Computed values

Q: What does r2SCAN+rVV10 give for the etch step H2O2(g) → H2O (near the surface, with no covalent bond to it) + O (on the site's own Si and its neighbour Si), with the surface's Si-Si parted (the first reaction of H2O2 near the Si-Si back bond of (*O)(*Si)(*SiH)SiH; O inserted in one of its back bonds) on H-terminated Si(100)-(2×1), one H per dimer atom (surface area of 1.18 nm² per cell)?
A: The change in zero-point energy from the adsorbed state to the transition state is -0.05 eV, the ZPVE correction to the saddle-point energy relative to isolated reactants is 0.00 eV, the zero-point vibrational energy correction to the adsorption energy before reaction is 0.05 eV and the ZPE correction to the reaction energy (separated reactants → product) is 0.05 eV.

Q: What does r2SCAN+rVV10 give for the reaction Hf(NEtMe)4 → Hf(NEtMe)3* + NEtMe* (dissociative adsorption) on bare α-quartz SiO2(0001), closed by siloxane bridges (A = 1.44 nm² per surface cell)?
A: The ΔE_ZPE of the intrinsic activation barrier (adsorbed state → TS) is 0.02 eV, the ΔE_ZPE of the TS with respect to the separated reactants is 0.03 eV and the ΔE_ZPE of adsorption, prior to reaction is 0.00 eV.